With r2SCAN+D3(BJ)-ATM, we obtain for Cu6MoO8 (Pm-3) a density of states within about 0.4 eV of the Fermi level of 0.394 states/eV per atom, a spin polarisation near the Fermi level of 7.65 % and a largest spin moment on one atom of 1.404 μB.